{"compound": "bare Mo(110)", "system": "bis(ethylbenzene)molybdenum adsorbed on a full inhibitor layer of (dimethylamino)trimethylsilane (bound by SiMe3(NMe2) → SiC5H14N* + ½ H2; 2.0 per nm²), less one molecule per cell,, 1.54 nm² cell", "method": "r2SCAN+rVV10", "shortest distance from the molecule's C to the surface's Mo [Å]": 2.20, "shortest distance from the molecule's Mo to the surface's Mo [Å]": 2.55, "height of the precursor's Mo above the undisturbed layer's top heavy atom [Å]": -2.7, "net Bader charge of the adsorbed molecule [e]": -1.22}